First-principles data

HSE06 gives BaSr3S2F4 (space group Pm, monoclinic) a theoretical energy band gap of 4.6 eV.

r2SCAN gives K2Mn4S5 (space group C2/m, monoclinic) an E_f of -1.2 eV/atom.